DFT-r2SCAN predicts that substitutional Y on the Pd site in amorphous Pd80Si20 (averaged over sites) (remark: not checked against measurements; a learned potential made the glass; only 1 site gave a value; sites were chosen for an easy hop of the host's atom) has a binding energy to a neighbouring Pd vacancy (positive if they attract) of 0.65 eV.